* Ca₃BC₂H [P4/mmm, #123]: r²SCAN ρ 2.42 g cm⁻³, energy relative to competing phases 94 meV atom⁻¹, cohesive energy (E_coh) 4.56 eV/atom, N(EF) 0.19 per eV per atom
* ordered PbTe₀.₅Se₀.₅ [R3̄m, #166]: r2SCAN, of the electrons alone, at long wavelengths optical anisotropy Δn 0.045, refr. index 4.512
* Mg2InGa [Pmmm]: r²SCAN V/N 20.6 A^3/atom
* strontium chlorate (Sr(ClO₃)₂) [Fdd2, #43]: r2SCAN+rVV10 ρ 3.19 g cm⁻³, energy relative to competing phases 97 meV atom⁻¹, cohesive energy (E_coh) 3.33 eV/atom; vs measured: density 3.15 g/cm³ (orthorhombic, single crystal)
* Cu₃AcSr₂O₆ [C2/m, #12]: r2SCAN+rVV10 calculated energy band gap 0.00 eV
* Ge2Sb2Se5 [P-3m1]: optB86b-vdW V/N 25.0 A^3/atom
* SnNaN [P6₃mc, #186]: r2SCAN+rVV10 total magnetic moment per atom 0.00 μ_B/atom
* CrB-type YGe [Cmcm, #63]: r²SCAN ρ 5.90 g cm⁻³, energy relative to competing phases -37 meV atom⁻¹, cohesive energy (E_coh) 4.98 eV/atom, N(EF) 0.44 per eV per atom